[PBEsol] NiCu (P4/mmm): cell parameter a = 2.484 angstrom, unit-cell parameter c = 10.51 angstrom, calculated density = 9.393 g cm⁻³, nearest-neighbor distance averaged over all atoms = 2.456 angstrom, separation of the closest pair of atoms = 2.427 angstrom
[PBE] Ga3Al3P5As (P1), Sn substituting for Al (next to 2 As and 2 P), 1 in 6: cell parameter a = 3.969 angstrom, unit-cell edge length b = 6.833 angstrom, unit-cell parameter c = 10.44 angstrom, average distance from the impurity site to the 4 nearest atoms = 2.578 angstrom, ΔV/V (per-atom volumes) = 2.483 %
[PBE] ordered Mg0.75Zn0.25O (P4/mmm), ε_biaxial = +1.6%, strain plane (001): cell parameter a = 4.341 angstrom, unit-cell parameter c = 4.220 angstrom
[PBE] Sn3S5Se, sheet: cell parameter a = 6.454 angstrom, thickness between the outermost atoms = 3.108 angstrom
[PBEsol] rock-salt SnP: cell parameter a = 5.515 angstrom; vs observed: a = 5.536 Å (NaCl type, high-pressure phase quenched to ambient, powder X-ray diffraction)
[PBE+D3(BJ)] VMoS2Se2 (P-6m2), Sc substituting for Mo, under +2.4% of biaxial strain in the (0001) plane (on the ordered crystal's own axes), 1 in 4: cell parameter a = 3.284 angstrom, unit-cell parameter c = 11.92 angstrom, average distance from the impurity site to the 6 nearest atoms = 2.502 angstrom, ΔV/V (per-atom volumes) = -1.734 %
[PBEsol] Ti2PbBaO6 (P4mm): cell parameter a = 5.552 angstrom, unit-cell parameter c = 4.102 angstrom
[PBEsol] ordered Hf0.25Zr0.25Ti0.5Si2 (C222): cell parameter a = 4.908 angstrom, unit-cell edge length b = 8.713 angstrom, unit-cell parameter c = 8.397 angstrom